DFT results

AlRu3Cr2 in P-3m1, trigonal, (10-12) surface plane
functional: r²SCAN
surface energy σ: 2.54 J/m²

Fe9Si in R-3m, (11-26) surface
functional: r²SCAN
surface energy σ: 2.58 J/m²

Al12Mo in Im-3, cubic, (310) surface plane
functional: r²SCAN
surface energy σ: 1.26 J/m²

MoLaN3 in P31c, trigonal, (10-12) surface plane
functional: r²SCAN
surface energy σ: 0.99 J/m²

Sb2SiTe4 in R-3m, (0001) surface
functional: r2SCAN+rVV10
surface energy σ: 0.16 J/m²

C19N in P-1, (010) surface
functional: r2SCAN+rVV10
surface energy σ: 3.58 J/m²

Li3WO4(OH) in P1, (01-1) surface
functional: r²SCAN
surface energy σ: 0.49 J/m²

FeN in F-43m, (110) surface
functional: r²SCAN
surface energy σ: 1.72 J/m²

BaCs12I14 in R-3, rhombohedral, (10-10) surface plane
functional: r²SCAN
surface energy σ: 0.13 J/m²

Ga7Ni8Ge in R3, rhombohedral, (11-20) surface plane, no spin
functional: r²SCAN
surface energy σ: 1.67 J/m²

AlScZnMgS5 in P3m1, trigonal, (0001) surface plane
functional: r²SCAN
remark: may be polar
surface energy σ: 0.22 J/m²

Co2Fe3Y in P6/mmm, hexagonal, (10-11) surface plane
functional: r²SCAN
surface energy σ: 2.14 J/m²

Os3Fe9Mn4Nb4Ge4 in R3, rhombohedral, (02-21) surface plane
functional: r2SCAN+rVV10
surface energy σ: 2.51 J/m²

Ni4GeAs in Pnma, orthorhombic, (111) surface plane, no spin
functional: r²SCAN
surface energy σ: 1.09 J/m²

V3MgSi2O8 in Cmcm, orthorhombic, (201) surface plane
functional: r2SCAN+U
surface energy σ: 1.68 J/m²

AuIrO2 in R-3m, (0001) surface
functional: r²SCAN
remark: may be polar
surface energy σ: 0.64 J/m²

AlYCO in P6_3mc, hexagonal, (10-10) surface plane
functional: r²SCAN
surface energy σ: 1.33 J/m²

Li15Mn4O(PO4)3P4 in P-42m, (001) surface
functional: r²SCAN
surface energy σ: 0.85 J/m²

TiAl3-type Pd3V, (112) surface plane
functional: r²SCAN
surface energy σ: 1.69 J/m²

FeMnB in Cmcm, orthorhombic, (151) surface plane
functional: r²SCAN
surface energy σ: 2.57 J/m²

low-cristobalite aluminum phosphate, (101) surface plane
functional: r²SCAN
surface energy σ: 1.08 J/m²

Cr5Si3 in I4/mcm, tetragonal, (001) surface plane
functional: r²SCAN
surface energy σ: 1.84 J/m²

ordered YSb0.75As0.25 in Pm-3m, cubic, (100) surface plane
functional: r2SCAN+rVV10
surface energy σ: 0.74 J/m²

AlNaTe2 in I-42d, tetragonal, (102) surface plane
functional: r²SCAN
remark: perhaps lowered by a distortion
surface energy σ: 0.34 J/m²

indium vanadate in Pban, orthorhombic, (121) surface plane
functional: r²SCAN
remark: perhaps lowered by a distortion
surface energy σ: 0.57 J/m²

NbAlN2 in P6_3/mmc, hexagonal, (20-21) surface plane
functional: r²SCAN
remark: may be polar
surface energy σ: 2.62 J/m²

FeSiP3O11 in R-3c, (11-20) surface
functional: r2SCAN+U
surface energy σ: 1.16 J/m²

cadmium tin arsenide in Pna2_1, orthorhombic, (120) surface plane
functional: r2SCAN+rVV10
surface energy σ: 0.61 J/m²

dihafnium silicide in Pnma, orthorhombic, (100) surface plane
functional: r²SCAN
surface energy σ: 2.07 J/m²

GaMn4Ge in P4/nmm, tetragonal, (111) surface plane
functional: r²SCAN
surface energy σ: 1.43 J/m²

Cu3SrBa2O7 in Pmmm, orthorhombic, (111) surface plane
functional: r²SCAN
remark: perhaps lowered by a distortion
surface energy σ: 0.98 J/m²

Li8MnCrP4O8 in P-4, tetragonal, (102) surface plane
functional: r²SCAN
surface energy σ: 0.81 J/m²